Computed values

MgCoO2 in Pmn21 by DFT-PBE (remark: not the ground state; doubtful) => conduction-band effective mass 0.27 m_0
LaAlLu2O6 in Amm2 by CHGNet 0.3.0 (machine-learned potential) => incompressibility 146 GPa
MgZnGaAl3O8 in R3m, +1.6% biaxial strain in the (0001) plane, other dimensions held by DFT-PBEsol => calculated lowest direct bandgap 3.689 eV
EuRu6Ga3Ge in P-6m2 by PBE+U => unit cell dimension a 7.129 Å, cell parameter along the c axis 4.073 Å